Q: What does DD-r2SCAN give for C on O's site in MgO (space group Fm-3m) (net spin 0 μB at charge +6 and 1 μB at charge +5) (remark: it has rearranged away from the named sites; one charge is never the lowest (negative U); an unsure charge correction)?
A: The (6+/5+) thermodynamic transition level above the valence band edge is 1.03 eV and the (6+/5+) thermodynamic transition level below the conduction band edge is 7.59 eV.

Q: What does r2SCAN+rVV10 give for Se-substitutional In in freestanding ML 1T-PtSe<sub>2</sub> (remark: such values missed their lab check)?
A: The (+/0) thermodynamic transition level above the valence band edge is 0.33 eV, the (+/0) thermodynamic transition level below the conduction band edge is 1.24 eV, the (+1/0) charge transition level relative to the vacuum level is -5.62 eV, the (0/-) thermodynamic transition level above the valence band edge is 1.14 eV, the (0/-) thermodynamic transition level below the conduction band edge is 0.43 eV and the (0/-1) charge transition level relative to the vacuum level is -4.81 eV.

Task: estimate the HSE result for a defect pair of a missing O atom and N replacing O (V<sub>O</sub>–N<sub>O</sub>) in monoclinic gallium oxide (O sites with 3 Ga ligands, mean bond length 1.91 Å, and 4 Ga ligands, mean bond length 2.01 Å, net spin moment 0 μB when the charge is +1 and 1 μB when it is 0, metastable geometry at charge +1) (remark: one charge is never the lowest (negative U)).
Answer: (+/0) thermodynamic transition level above the valence band edge 3.50 eV and (+/0) thermodynamic transition level below the conduction band edge 0.71 eV

Q: What does r2SCAN+rVV10 with spin–orbit coupling give for Sn-substitutional Nb in freestanding ML 1T-SnS<sub>2</sub> (remark: such values missed their lab check)?
A: The (+/0) thermodynamic transition level above the valence band edge is 0.92 eV, the (+/0) thermodynamic transition level below the conduction band edge is 1.03 eV, the (+1/0) charge transition level relative to the vacuum level is -6.19 eV, the (0/-) thermodynamic transition level above the valence band edge is 1.67 eV, the (0/-) thermodynamic transition level below the conduction band edge is 0.29 eV and the (0/-1) charge transition level relative to the vacuum level is -5.44 eV.

Q: What does HSE give for Ag in an interstitial position (Ag<sub>i</sub>) in tetragonal perovskite barium titanate (remark: the perfect host is probably unstable at 0 K; a lower state may be missing; less sure for a partly filled d or f shell; the host's gap is unsure; this method missed its lab check)?
A: The (3+/2+) thermodynamic transition level above the valence band edge is 1.36 eV, the (3+/2+) thermodynamic transition level below the conduction band edge is 1.98 eV, the (2+/+) thermodynamic transition level above the valence band edge is 1.82 eV and the (2+/+) thermodynamic transition level below the conduction band edge is 1.52 eV.

Task: estimate the DD-RSH-CAM result for Si in an interstitial position (Si<sub>i</sub>) in CdTe (cadmium telluride) (remark: a charge may not be stable; a lower state may be missing; the guest may have taken a host atom's site; spin-orbit coupling matters here, and is left out; this method missed its lab check).
Answer: (4+/2+) thermodynamic transition level above the valence band edge 0.24 eV and (4+/2+) thermodynamic transition level below the conduction band edge 1.73 eV

Q: What does HISS give for a defect pair of a missing O atom and F replacing O (V<sub>O</sub>–F<sub>O</sub>) in α-alumina (total magnetic moment 1 μB for q = +2 and 0 μB for q = +1) (remark: the pair isn't bound at some charges; this method missed its lab check)?
A: The (2+/+) thermodynamic transition level above the valence band edge is 4.38 eV and the (2+/+) thermodynamic transition level below the conduction band edge is 5.06 eV.

Task: estimate the r²SCAN result for a defect pair of Zn replacing In and Mg replacing In (Zn<sub>In</sub>–Mg<sub>In</sub>) in bixbyite indium oxide (space group #206) (ground-state structure at each charge state q) (remark: the pair may not be bound; its two charges lie on unlike sites or axes; not checked against measurements).
Answer: (0/2-) thermodynamic transition level above the valence band edge 0.92 eV, pressure coefficient of ε(0/-2) − E<sub>V</sub> 3 meV/GPa and pressure coefficient of the energy separation from the (0/-2) level up to the CBM 31 meV/GPa

Task: estimate the HSE result for a defect pair of Ti replacing Hf and Sr replacing Hf (Ti<sub>Hf</sub>–Sr<sub>Hf</sub>) in HfZrO<sub>4</sub> (HZO) (space group #7) (ordered alloy, lowest-energy configuration for each charge state) (remark: the pair may not be bound; its two charges lie on unlike sites or axes; not checked against measurements).
Answer: (3-/4-) thermodynamic transition level above the valence band edge 5.37 eV, pressure coefficient of ε(-3/-4) − E<sub>V</sub> 28 meV/GPa and pressure coefficient of the energy separation from the (-3/-4) level up to the CBM -17 meV/GPa

Q: What does DD-RSH-CAM give for Rh replacing Ca (Rh<sub>Ca</sub>) in CaF<sub>2</sub> (calcium fluoride) (space group #225) (remark: less sure for a partly filled d or f shell; the host's gap may be too wide)?
A: The (2+/+) thermodynamic transition level above the valence band edge is 4.16 eV, the (2+/+) thermodynamic transition level below the conduction band edge is 9.18 eV, the (+/0) thermodynamic transition level above the valence band edge is 5.46 eV, the (+/0) thermodynamic transition level below the conduction band edge is 7.88 eV, the (0/-) thermodynamic transition level above the valence band edge is 9.16 eV and the (0/-) thermodynamic transition level below the conduction band edge is 4.18 eV.

Q: What does r2SCAN+rVV10 with HSE06 band edges give for Ru on Ge's site in Ge4SeS3 (space group P-1) (an ordered alloy, on the 2i site with 3 S neighbours at a mean 2.44 Å) (remark: less sure for a partly filled d or f shell; a charge may not be stable)?
A: The (0/-) thermodynamic transition level above the valence band edge is 1.01 eV, the (0/-) thermodynamic transition level below the conduction band edge is 0.60 eV, the (-/2-) thermodynamic transition level above the valence band edge is 1.20 eV and the (-/2-) thermodynamic transition level below the conduction band edge is 0.41 eV.

Q: What does DD-r2SCAN give for a defect pair of Si replacing Y and Ca replacing Y (Si<sub>Y</sub>–Ca<sub>Y</sub>) in C-type yttrium oxide (ground-state structure at each charge state q) (remark: its two charges lie on unlike sites or axes; not checked against measurements)?
A: The (+/0) thermodynamic transition level above the valence band edge is 1.83 eV, the pressure coefficient of ε(+1/0) − E<sub>V</sub> is -9 meV/GPa and the pressure coefficient of the energy separation from the (+1/0) level up to the CBM is 38 meV/GPa.